Computed values

Q: What does DFT-r2SCAN give for fluorine substituting for oxygen in amorphous InGaZnO4 with a low density of 4.75 g/cm³ (at an O site originally bonded to Ga at 1.82 Å, In at 2.15 Å, In at 2.16 Å) (remark: a learned potential made the glass; not checked against measurements; one site in one model)?
A: The reaction energy ΔE for V_O (charge 0) + ½F2 → filled site (charge +1) with E_F at the conduction band minimum (negative if favourable) is -4.47 eV and the reaction energy ΔE for V_O (charge +2) + ½F2 → filled site (charge +1) with E_F at the conduction band minimum (negative if favourable) is -4.68 eV.

Q: What does DFT-HSE06 give for one F atom replacing one O atom in amorphous In-Ga-Zn oxide (In:Ga:Zn atomic ratio 1:2:1) (at an O site originally bonded to Ga at 1.85 Å, Ga at 1.86 Å, In at 2.22 Å) (remark: a learned potential made the glass; not checked against measurements; one site in one model)?
A: The reaction energy ΔE for V_O (charge 0) + ½F2 → filled site (charge +1) with E_F at the conduction band minimum (negative if favourable) is -4.78 eV and the reaction energy ΔE for V_O (charge +2) + ½F2 → filled site (charge +1) with E_F at the conduction band minimum (negative if favourable) is -4.07 eV.

Q: What does DD-PBE0 give for one N atom replacing one O atom in amorphous In-Ga-Zn oxide (In:Ga:Zn atomic ratio 3:1:1) (at an O site originally bonded to Ga at 1.87 Å, In at 2.18 Å, In at 2.25 Å, In at 2.30 Å) (remark: a learned potential made the glass; not checked against measurements, and a related check on crystals missed; one site in one model)?
A: The reaction energy ΔE for V_O (charge 0) + ½N2 → filled site (charge -1) with E_F at the conduction band minimum (negative if favourable) is -0.07 eV and the reaction energy ΔE for V_O (charge +2) + ½N2 → filled site (charge -1) with E_F at the conduction band minimum (negative if favourable) is -0.94 eV.

Task: estimate the DFT-HSE06 result for substitutional F on the O site in amorphous In-Ga-O (In:Ga = 3:1) (at an O site originally bonded to Ga at 2.01 Å, In at 2.07 Å, In at 2.08 Å, In at 2.28 Å) (remark: a learned potential made the glass; not checked against measurements; one site in one model).
Answer: reaction energy ΔE for V_O (charge 0) + ½F2 → filled site (charge +1) with E_F at the conduction band minimum (negative if favourable) -3.97 eV and reaction energy ΔE for V_O (charge +2) + ½F2 → filled site (charge +1) with E_F at the conduction band minimum (negative if favourable) -3.37 eV

Q: What does HSE06 (relaxed in HSE06) give for Cl on O's site in amorphous In-Ga oxide (In:Ga = 1:1) (mean over sites) (remark: a learned potential made the glass; not checked against measurements)?
A: The reaction energy ΔE for V_O (charge +2) + ½Cl2 → filled site (charge +1) with E_F at the conduction band minimum (negative if favourable) is -1.83 eV.

Q: What does DD-PBE0 give for substitutional Cl on the O site in amorphous Ga-Zn-O (Ga:Zn = 1:5) (at an O site originally bonded to Ga at 1.84 Å, Zn at 1.96 Å, Zn at 2.06 Å, Zn at 2.15 Å) (remark: a learned potential made the glass; not checked against measurements; one site in one model)?
A: The reaction energy ΔE for V_O (charge 0) + ½Cl2 → filled site (charge +1) with E_F at the conduction band minimum (negative if favourable) is -1.15 eV and the reaction energy ΔE for V_O (charge +2) + ½Cl2 → filled site (charge +1) with E_F at the conduction band minimum (negative if favourable) is -3.74 eV.

Task: estimate the HISS result for F on O's site in amorphous In2O3 (at an O site originally bonded to In at 2.07 Å, In at 2.08 Å, In at 2.14 Å) (remark: a learned potential made the glass; not checked against measurements; one site in one model).
Answer: reaction energy ΔE for V_O (charge 0) + ½F2 → filled site (charge +1) with E_F at the conduction band minimum (negative if favourable) -5.25 eV and reaction energy ΔE for V_O (charge +2) + ½F2 → filled site (charge +1) with E_F at the conduction band minimum (negative if favourable) -4.76 eV

Q: What does DD-PBE0 give for substitutional N on the O site in amorphous In-Zn-O (In:Zn = 2:1) (at an O site originally bonded to Zn at 2.07 Å, Zn at 2.10 Å, In at 2.17 Å, In at 2.32 Å) (remark: a learned potential made the glass; not checked against measurements, and a related check on crystals missed; one site in one model)?
A: The reaction energy ΔE for V_O (charge +2) + ½N2 → filled site (charge -1) with E_F at the conduction band minimum (negative if favourable) is 1.38 eV.

Task: estimate the HISS result for Cl on O's site in amorphous In-Zn oxide (In:Zn = 1:2) (at an O site originally bonded to Zn at 1.88 Å, In at 2.03 Å, In at 2.05 Å) (remark: a learned potential made the glass; not checked against measurements; one site in one model; includes a lasting rearrangement of the glass).
Answer: reaction energy ΔE for V_O (charge 0) + ½Cl2 → filled site (charge +1) with E_F at the conduction band minimum (negative if favourable) -1.34 eV and reaction energy ΔE for V_O (charge +2) + ½Cl2 → filled site (charge +1) with E_F at the conduction band minimum (negative if favourable) -3.00 eV

Task: estimate the DFT-r2SCAN result for N on O's site in amorphous In-Ga oxide (In:Ga = 1:5) (at an O site originally bonded to Ga at 1.83 Å, Ga at 1.85 Å, In at 2.13 Å) (remark: a learned potential made the glass; not checked against measurements, and a related check on crystals missed; one site in one model).
Answer: reaction energy ΔE for V_O (charge 0) + ½N2 → filled site (charge -1) with E_F at the conduction band minimum (negative if favourable) -0.47 eV and reaction energy ΔE for V_O (charge +2) + ½N2 → filled site (charge -1) with E_F at the conduction band minimum (negative if favourable) -2.17 eV

Q: What does DFT-HSE06 give for substitutional F on the O site in amorphous Ga-Zn-O (Ga:Zn = 1:2) (at an O site originally bonded to Ga at 1.85 Å, Zn at 1.97 Å, Zn at 2.02 Å, Zn at 2.12 Å) (remark: a learned potential made the glass; not checked against measurements; one site in one model)?
A: The reaction energy ΔE for V_O (charge 0) + ½F2 → filled site (charge +1) with E_F at the conduction band minimum (negative if favourable) is -4.29 eV and the reaction energy ΔE for V_O (charge +2) + ½F2 → filled site (charge +1) with E_F at the conduction band minimum (negative if favourable) is -4.91 eV.

Q: What does DFT-HSE06 give for one F atom replacing one O atom in amorphous In-Ga-Zn oxide (In:Ga:Zn atomic ratio 5:1:6) (at an O site originally bonded to Zn at 1.94 Å, Zn at 1.97 Å, Zn at 2.03 Å, In at 2.10 Å) (remark: a learned potential made the glass; not checked against measurements; one site in one model)?
A: The reaction energy ΔE for V_O (charge 0) + ½F2 → filled site (charge +1) with E_F at the conduction band minimum (negative if favourable) is -4.91 eV and the reaction energy ΔE for V_O (charge +2) + ½F2 → filled site (charge +1) with E_F at the conduction band minimum (negative if favourable) is -4.26 eV.